At the HSE06 level, V_O + N near the interface of amorphous SiO2 on beta-Ga2O3(-201) (1.0 Å into the β-Ga2O3 from interface 1) (remark: one site in one model; the defect moves or rebonds away from this site) shows a net magnetic moment (spin only) in charge state +3 of 2 Bohr magnetons, a shortest bond length of the N atom, to O, charge state +3 of 1.202 Å, an intrinsic atomic orbital charge, N atom, q = +3 of -0.17 e and a highest Hirshfeld atomic spin density, on O, q = +3 of 0.86 Bohr magnetons.
At the HSE06 level, an O vacancy near the interface of amorphous La2O3 on amorphous HfO2 (3.5 Å into the amorphous La2O3 from interface 1, at a site bonded to 4 La) (remark: one site in one model) shows a net magnetic moment (spin only) in charge state +1 of 1 Bohr magnetons, a R_min(La-La) across the vacancy (charge +1) of 3.65 Å and a highest Hirshfeld atomic spin density, on La, q = +1 of 0.30 Bohr magnetons.
At the rev-vdW-DF2 on r²SCAN+rVV10 geometries level, one N atom on isolated single-sheet h-BN with a divacancy defect (at the transition state for passing through) (remark: bonds of the sheet break open; the top is no saddle, but the path's highest minimum; changing places with one of the sheet's atoms may be far easier) shows a total magnetic moment of 1 Bohr magnetons, a magnitude of the largest atomic moment opposing the main one, in its PAW sphere of 0.38 Bohr magnetons and a maximum local moment magnitude, PAW-sphere integrated of 0.52 Bohr magnetons.
At the HSE06 level, interstitial H near the interface of Hf0.5Zr0.5O2/SiO2 on Si(001) (2.3 Å into the amorphous Hf0.5Zr0.5O2 from interface 2, the first interface of SiO2 with Hf0.5Zr0.5O2, bonded to 1 O at charge +1, bonded to 2 Hf at charge -1) (remark: one site in one model) shows a net magnetic moment (spin only) in charge state -1 of 0.00 Bohr magnetons, a shortest bond length of the H atom, to Hf, charge state -1 of 1.996 Å and an intrinsic atomic orbital charge, H atom, q = -1 of -0.34 e.
At the HSE06 level, interstitial O near the interface of Al2O3 on cation-terminated In0.5Ga0.5As(001) (5.8 Å into the amorphous Al2O3 from interface 1, the upper cation-terminated (001) face of In0.5Ga0.5As against Al2O3, bonded to 2 Al + 1 O at charge 0, bonded to 3 Al at charge -2) (remark: one site in one model) shows a net magnetic moment (spin only) in charge state 0 of 0.00 Bohr magnetons, a closest-neighbor bond length of the O atom, to another O, charge state 0 of 1.445 Å and an intrinsic atomic orbital charge, O atom, q = 0 of -0.44 e.
According to HSE06, an O vacancy near the interface of SiO2 on relaxed Si0.25Ge0.75(001) (5.4 Å into the amorphous SiO2 from interface 1, at a site bonded to 2 Si) (remark: one site in one model) has a net magnetic moment (spin only) in charge state 0 of 0.00 Bohr magnetons and a R_min(Si-Si) across the vacancy (charge 0) of 2.51 Å.
According to HSE06, C on Si's site near the interface of nitrided SiO2 on the polar faces of 4H-SiC (0.9 Å into the amorphous SiO2 from interface 2, the C face, (000-1), of 4H-SiC against nitrided SiO2, at a site bonded to 1 C + 3 O) (remark: one site in one model) has a net magnetic moment (spin only) in charge state 0 of 0.00 Bohr magnetons, a shortest bond length of the C atom, to O, charge state 0 of 1.198 Å and an intrinsic atomic orbital charge, C atom, q = 0 of 0.57 e.
According to HSE06, a Ga vacancy with added H near the interface of Al2SiO5 on GaN(0001) (3.5 Å into the GaN from interface 1, the Ga face, (0001), of GaN against Al2SiO5) (remark: one site in one model; the defect moves or rebonds away from this site) has a net magnetic moment (spin only) in charge state +2 of 0.00 Bohr magnetons, a shortest bond length of the H atom, to N, charge state +2 of 1.051 Å and an intrinsic atomic orbital charge, H atom, q = +2 of 0.29 e.
At the HSE06 level, a complex of a Ga vacancy and 3 added H near the a-Al2O3/a-InGaZnO4 interface (2.2 Å into the amorphous InGaZnO4 from interface 1) (remark: one site in one model) shows a net magnetic moment (spin only) in charge state +2 of 0.00 Bohr magnetons.
According to HSE06, a P vacancy with added F near the interface of pseudomorphic In0.5Ga0.5As on InP(001) (2.3 Å into the InP from interface 1) (remark: one site in one model; its depth differs with its charge) has a net magnetic moment (spin only) in charge state -2 of 0.00 Bohr magnetons, a shortest bond length of the F atom, to In, charge state -2 of 2.076 Å and an intrinsic atomic orbital charge, F atom, q = -2 of -0.57 e.
At the HSE06 level, B substituting for Si, plus added H, near the SiO2/Si(001) interface in structural model 2 (8.0 Å into the Si from interface 1) (remark: one site in one model) shows a net magnetic moment (spin only) in charge state -1 of 1 Bohr magnetons and a highest Hirshfeld atomic spin density, on Si, q = -1 of 0.24 Bohr magnetons.
At the HSE06-D3(BJ) on r²SCAN+rVV10 geometries level, one Br atom on free-standing pristine monolayer 1H-WSe2 (where it lands) shows a total magnetic moment of 1 Bohr magnetons and a calculated HOMO–LUMO gap at the Γ point in a periodic sheet of 81 atoms of 0.83 eV.
According to HSE06, interstitial H near the interface of monoclinic ZrO2(001) on amorphous SiO2 (0.4 Å into the amorphous SiO2 from interface 1, bonded to 1 O at charge +1, bonded to 2 Zr at charge -1) (remark: one site in one model) has a net magnetic moment (spin only) in charge state +1 of 0.00 Bohr magnetons, a shortest bond length of the H atom, to O, charge state +1 of 0.964 Å and an intrinsic atomic orbital charge, H atom, q = +1 of 0.41 e.
According to HSE06, an O vacancy near the interface of HfO2/SiO2 on Si(001) (model 2) (2.4 Å into the amorphous SiO2 from interface 3, the second interface of SiO2 with HfO2, at a site bonded to 2 Si) (remark: one site in one model) has a net magnetic moment (spin only) in charge state +2 of 0.00 Bohr magnetons and a R_min(Si-Si) across the vacancy (charge +2) of 5.21 Å.
According to rev-vdW-DF2 on r²SCAN+rVV10 geometries, F/graphene (single atom, free-standing sheet, C₆-ring vacancy with its 6 edge atoms replaced by O) (where it lands) has a total magnetic moment of 1 Bohr magnetons.
According to HSE06, In on Si's site near the interface of amorphous SiO2 on amorphous InGaZnO4 (model 2) (0.3 Å into the amorphous SiO2 from interface 1, at a site bonded to 4 O) (remark: one site in one model) has a net magnetic moment (spin only) in charge state 0 of 1 Bohr magnetons, a shortest bond length of the In atom, to O, charge state 0 of 2.029 Å, an intrinsic atomic orbital charge, In atom, q = 0 of 1.24 e and a highest Hirshfeld atomic spin density, on O, q = 0 of 0.74 Bohr magnetons.
At the HSE06 level, an N vacancy near the interface of Si3N4 on the polar faces of GaN (2.2 Å into the amorphous Si3N4 from interface 2, the N face, (000-1), of GaN against Si3N4, at a site bonded to 3 Si) (remark: one site in one model) shows a net magnetic moment (spin only) in charge state +1 of 0.00 Bohr magnetons and a R_min(Si-Si) across the vacancy (charge +1) of 2.63 Å.
At the HSE06+D3(BJ) level, molybdenum on the aluminum site near the a-Al2O3/1L-MoS2 interface (5.0 Å into the amorphous Al2O3 from interface 1, at a site bonded to 4 O) (remark: one site in one model) shows a net magnetic moment (spin only) in charge state +1 of 2 Bohr magnetons, a shortest bond length of the Mo atom, to O, charge state +1 of 1.791 Å, an intrinsic atomic orbital charge, Mo atom, q = +1 of 1.64 e and a highest Hirshfeld atomic spin density, on Mo, q = +1 of 1.58 Bohr magnetons.
According to HSE06, an N vacancy near the interface of HfO2 on GaN(0001) (1.5 Å into the GaN from interface 1, the Ga face, (0001), of GaN against HfO2, at a site bonded to 4 Ga) (remark: one site in one model) has a net magnetic moment (spin only) in charge state -3 of 0.00 Bohr magnetons and a R_min(Ga-Ga) across the vacancy (charge -3) of 2.63 Å.
At the HSE06 level, an O vacancy with added S near the interface of monoclinic HfO2(001) on amorphous SiO2 (0.2 Å into the monoclinic HfO2 from interface 1) (remark: one site in one model; the defect moves or rebonds away from this site) shows a net magnetic moment (spin only) in charge state +1 of 1 Bohr magnetons, a shortest bond length of the S atom, to Hf, charge state +1 of 2.544 Å, an intrinsic atomic orbital charge, S atom, q = +1 of -0.27 e and a highest Hirshfeld atomic spin density, on S, q = +1 of 0.63 Bohr magnetons.
At the HSE06 level, the nitrogen-vacancy–sulfur complex near the interface of SiO2-capped polar GaN (1.3 Å into the GaN from interface 1, the Ga face, (0001), of GaN against SiO2) (remark: one site in one model) shows a net magnetic moment (spin only) in charge state -1 of 0.00 Bohr magnetons, a shortest bond length of the S atom, to Ga, charge state -1 of 2.245 Å and an intrinsic atomic orbital charge, S atom, q = -1 of -0.15 e.
According to HSE06, O_i near the SiO2/Si-strained Si0.5Ge0.5(001) interface (0.3 Å into the amorphous SiO2 from interface 1, bonded to 2 Si at charge 0, bonded to 2 Si at charge -2) (remark: one site in one model; its rebonding leaves an atom further out short of a bond) has a net magnetic moment (spin only) in charge state -1 of 1 Bohr magnetons, a shortest bond length of the O atom, to Si, charge state -1 of 1.605 Å, an intrinsic atomic orbital charge, O atom, q = -1 of -0.92 e and a highest Hirshfeld atomic spin density, on Si, q = -1 of 0.49 Bohr magnetons.
According to HSE06, interstitial H near the interface of amorphous La2O3 on amorphous SiO2 (3.5 Å into the amorphous SiO2 from interface 2, bonded to 1 O at charge +1, bonded to 1 Si at charge -1) (remark: one site in one model; its depth differs with its charge) has a net magnetic moment (spin only) in charge state +1 of 0.00 Bohr magnetons, a shortest bond length of the H atom, to O, charge state +1 of 0.961 Å and an intrinsic atomic orbital charge, H atom, q = +1 of 0.42 e.
At the HSE06 level, vacant O site near the boundary between HfO2 and GaAs(110) (3.2 Å into the amorphous HfO2 from interface 1, the upper (110) face of GaAs against HfO2, at a site bonded to 4 Hf) (remark: one site in one model) shows a net magnetic moment (spin only) in charge state +1 of 1 Bohr magnetons, a R_min(Hf-Hf) across the vacancy (charge +1) of 3.53 Å and a highest Hirshfeld atomic spin density, on Hf, q = +1 of 0.26 Bohr magnetons.
At the HSE06 level, carbon substituting for oxygen together with added hydrogen near the amorphous Al2O3/amorphous InGaZn4O7 interface (1.9 Å into the amorphous InGaZn4O7 from interface 1) (remark: one site in one model) shows a net magnetic moment (spin only) in charge state -1 of 0.00 Bohr magnetons.
At the HSE06 level, F_S in free-standing monolayer penta-PdS2 (remark: such sites, shapes and spins missed their lab check) shows a net spin magnetic moment (q = -1) of 0.0 Bohr magnetons, a nearest-neighbour F–Pd distance in charge state -1 of 2.08 Å and an atomic charge of F by Bader partitioning, total charge -1 of -0.68 e.
At the HSE06 level, an As dangling bond (backed by two Ga and one Al) with added H near the interface of Al2O3 on As-terminated GaAs(001) (1.0 Å into the GaAs from interface 2, the lower As-terminated (001) face of GaAs against Al2O3) (remark: one site in one model) shows a net magnetic moment (spin only) in charge state +1 of 1 Bohr magnetons and a highest Hirshfeld atomic spin density, on As, q = +1 of 0.27 Bohr magnetons.
At the HSE06 level, near-interfacial Zn_i defect in an a-Al2O3/a-InGa3Zn2O8 stack (0.7 Å into the amorphous InGa3Zn2O8 from interface 2, bonded to 4 O at charge +2) (remark: one site in one model) shows a net magnetic moment (spin only) in charge state +2 of 0.00 Bohr magnetons, a shortest bond length of the Zn atom, to O, charge state +2 of 1.982 Å and an intrinsic atomic orbital charge, Zn atom, q = +2 of 1.53 e.
According to HSE06, carbon substituting for oxygen together with added hydrogen near the amorphous Al2O3/amorphous In3GaZn2O8 interface (2.3 Å into the amorphous In3GaZn2O8 from interface 1) (remark: one site in one model) has a net magnetic moment (spin only) in charge state 0 of 1 Bohr magnetons and a highest Hirshfeld atomic spin density, on C, q = 0 of 0.51 Bohr magnetons.
According to HSE06+D3(BJ), a Se vacancy with added F near the interface of amorphous Al2O3 on monolayer WSe2 (1.6 Å into the monolayer WSe2 from interface 1) (remark: one site in one model) has a net magnetic moment (spin only) in charge state -2 of 1 Bohr magnetons, a shortest bond length of the F atom, to Al, charge state -2 of 1.653 Å, an intrinsic atomic orbital charge, F atom, q = -2 of -0.60 e and a highest Hirshfeld atomic spin density, on W, q = -2 of 0.58 Bohr magnetons.
According to HSE06, interstitial oxygen near the interface of amorphous Al2O3 on (-201) β-Ga2O3 (0.7 Å into the β-Ga2O3 from interface 1, bonded to 1 Al + 1 Ga + 1 O at charge +1, bonded to 3 Al at charge -2) (remark: one site in one model; the defect moves or rebonds away from this site; its depth differs with its charge) has a net magnetic moment (spin only) in charge state -2 of 0.00 Bohr magnetons, a shortest bond length of the O atom, to Al, charge state -2 of 1.757 Å and an intrinsic atomic orbital charge, O atom, q = -2 of -0.88 e.
At the HSE06 level, Zn on Si's site near the interface of pseudomorphic Si0.75Ge0.25 on Si(001) (2.0 Å into the Si from interface 1, at a site bonded to 4 Si) (remark: one site in one model; a charge may be bound only by the small cell) shows a net magnetic moment (spin only) in charge state +1 of 1 Bohr magnetons, a shortest bond length of the Zn atom, to Si, charge state +1 of 2.343 Å, an intrinsic atomic orbital charge, Zn atom, q = +1 of 1.19 e and a highest Hirshfeld atomic spin density, on Si, q = +1 of 0.23 Bohr magnetons.